Simulation summary

tetragonal AlGaAs2(100) [zincblende (110)] covered by orthorhombic Rb2PtS2(013), fit 4 by r²SCAN+rVV10 with HSE06 band edges -> barrier height for holes going from Rb2PtS2 to AlGaAs2 -0.0554 eV, barrier height for electrons going from AlGaAs2 to Rb2PtS2 0.605 eV
orthorhombic PbZrO3(001) covered by tetragonal AgAlSe2(101) by r²SCAN+rVV10 with HSE06 band edges -> barrier height for holes going from AgAlSe2 to PbZrO3 1.54 eV, barrier height for electrons going from PbZrO3 to AgAlSe2 0.318 eV